Task: estimate the GGA-PBEsol result for AlCo$_{3}$Pt$_{2}$ (space group P2/m, #10).
Answer: longitudinal acoustic velocity (polycrystalline average) 5.116 km/s, v$_{t}$ (polycrystal) 2.714 km/s and Debye temperature from elastic constants 389.4 K